Calculated properties

cubic Mg₆TiO₈ (Fm3̄m) by HSE06 -> κL along a at 600 K (HSE06, BTE) 5.71 W/(m K), κph,b (600 K, HSE06 BTE) 5.71 W/(m K), c-axis κl at T = 600 K obtained by solving the BTE at the HSE06 level 5.71 W/(m K), phonon mean free path at 50% cumulative lattice thermal conductivity at 600 K (BTE, HSE06) 14.6 nm, average lattice thermal conductivity without isotope scattering at 600 K from the Boltzmann transport equation using HSE06 5.76 W/(m K), τ_4ph⁻¹/τ_tot⁻¹ for heat-carrying phonons at T = 600 K (HSE06, Boltzmann equation) 9.1 %